Simulation summary

Ge2SeS in R3m / r2SCAN and r2SCAN+rVV10 (remark: signs depend on the cell's orientation) / lattice contribution to the linear electro-optic coefficient r33: 1.44 pm/V / lattice contribution to the linear electro-optic coefficient r51: 1.75 pm/V / lattice contribution to the linear electro-optic coefficient r22: 0.20 pm/V / lattice contribution to the linear electro-optic coefficient r13: 0.43 pm/V
chromatite (CrCaO4), conduction electrons / HSE06 + SOC / maximum PF/τ at room temperature: 4.6 ×10¹⁰ W/(m K² s) / maximum PF/τ at 600 K: 12 ×10¹⁰ W/(m K² s) / maximum PF/τ at 900 K: 19 ×10¹⁰ W/(m K² s)